GFN1-xTB (tight binding) predicts that TiO₂-II ((010) biaxial strain, ε = -1%) has an elastic strain energy of 1.640 meV per atom and an avg. in-plane stress (+ = tension) of -2.918 GPa. SevenNet-l3i5 (machine-learned potential) gives SnGe3 in P3m1 (+0.5% biaxial strain in the (11-20) plane) an elastic strain energy of 0.337 meV per atom and an avg. in-plane stress (+ = tension) of 0.403 GPa. r2SCAN+rVV10 gives Tl₄Ga₄SSe₇ in #6 ((001) biaxial strain, ε = +2%) an elastic strain energy of 5.578 meV per atom and an avg. in-plane stress (+ = tension) of 1.556 GPa. SevenNet-0 (machine-learned potential) gives ordered Ge₀.₃₇₅Si₀.₆₂₅ in #25 ((001) biaxial strain, ε = +3%) an elastic strain energy of 14.29 meV per atom and an avg. in-plane stress (+ = tension) of 3.481 GPa. rigid-ion Morse (force field) predicts that SnGeSi₂O₈ in #6 (+2.4% axial strain along [001] at fixed cross-section) has an elastic strain energy of 7.276 meV per atom and a stress along the uniaxial loading direction (positive for tension) of 10.03 GPa. CHGNet 0.3.0 (machine-learned potential) predicts that rhombohedral Sb in #166 (biaxially strained by +2% in the (0001) plane, cell otherwise fixed) has an elastic strain energy of 0.774 meV per atom and an avg. in-plane stress (+ = tension) of -0.199 GPa. Stillinger-Weber (force field) gives ordered HgS₀.₅Te₀.₅ in #156 ((0001) biaxial strain, ε = +1%) an elastic strain energy of 1.295 meV per atom and an avg. in-plane stress (+ = tension) of 0.737 GPa. PBE predicts that Sc₂AlGaO₆ in #146 (biaxially strained by +2.4% in the (0001) plane, cell otherwise fixed) has an elastic strain energy of 16.88 meV per atom and an avg. in-plane stress (+ = tension) of 10.50 GPa. PBEsol gives TaVN2 in P3m1 (-3% uniaxial strain along [0001]) (remark: doubtful) an elastic strain energy of 21.36 meV per atom. PET-OMat-S (machine-learned potential) predicts that RhTe2 in Pnnm (-0.5% uniaxial strain along [010]) has an elastic strain energy of 0.171 meV per atom and a stress along the uniaxial loading direction (positive for tension) of -0.452 GPa. PET-MAD-S 1.6 (machine-learned potential) gives Ir₂PtPdSi₄ in #6 (biaxially strained by +1.6% in the (001) plane, cell otherwise fixed) an elastic strain energy of 9.109 meV per atom and an avg. in-plane stress (+ = tension) of 6.039 GPa. SevenNet-0 (machine-learned potential) predicts that Pd₂NiPtGe₄ in #6 (biaxially strained by -2.4% in the (001) plane, cell otherwise fixed) has an elastic strain energy of 16.64 meV per atom and an avg. in-plane stress (+ = tension) of -7.467 GPa. GFN1-xTB (tight binding) gives a sheet of Mo2SSe3 (+1.6% uniaxial strain along a shortest lattice vector) an elastic strain energy of 1.857 meV per atom and a uniaxial stress (tension positive) of 1.129 N/m. PBE predicts that Co₃NiSi₈ in #47 (+4.5% strain applied along the [100] axis) (remark: doubtful) has an elastic strain energy of 16.09 meV per atom. PBEsol gives ordered InP₀.₅As₀.₅ in #156 (-1.5% strain applied along the [0001] axis) an elastic strain energy of 1.957 meV per atom and a stress along the uniaxial loading direction (positive for tension) of -1.552 GPa. GFN1-xTB (tight binding) gives SiC in #156 ((101̄0) biaxial strain, ε = +2.4%) an elastic strain energy of 17.77 meV per atom and an avg. in-plane stress (+ = tension) of 10.17 GPa. MACE-MPA-0 (machine-learned potential) gives CoPd₂NiGe₄ in #6 ((001) biaxial strain, ε = +2%) an elastic strain energy of 6.139 meV per atom and an avg. in-plane stress (+ = tension) of 3.224 GPa. SevenNet-l3i5 (machine-learned potential) predicts that CdZn₃SSe₃ in #160 (+2% axial strain along [11̄00] at fixed cross-section) has an elastic strain energy of 2.568 meV per atom and a stress along the uniaxial loading direction (positive for tension) of 1.690 GPa. PBEsol predicts that Sn₅S₂Se₂Te in #44 ((010) biaxial strain, ε = -0.75%) has an elastic strain energy of 1.350 meV per atom and an avg. in-plane stress (+ = tension) of -1.116 GPa. PET-OMat-S (machine-learned potential) predicts that Ga3AlAs3Sb in Cm (-1.6% uniaxial strain along [001]) has an elastic strain energy of 1.977 meV per atom and a stress along the uniaxial loading direction (positive for tension) of -1.530 GPa. CHGNet 0.3.0 (machine-learned potential) predicts that rutile MoO₂ (+3.6% strain applied along the [001] axis) has an elastic strain energy of 7.173 meV per atom and a stress along the uniaxial loading direction (positive for tension) of 4.740 GPa. PBE+D3(BJ) predicts that PbHgSeTe in #186 ((0001) biaxial strain, ε = +0.8%) has an elastic strain energy of 0.691 meV per atom and an avg. in-plane stress (+ = tension) of 0.398 GPa. PBE gives InGaAs2 in R3m (-3% biaxial strain in the (0001) plane) an elastic strain energy of 18.60 meV per atom and an avg. in-plane stress (+ = tension) of -3.842 GPa. PET-OMat-S (machine-learned potential) gives MgCd₂ZnS₄ in #6 ((001) biaxial strain, ε = +1.2%) an elastic strain energy of 1.920 meV per atom and an avg. in-plane stress (+ = tension) of 1.052 GPa.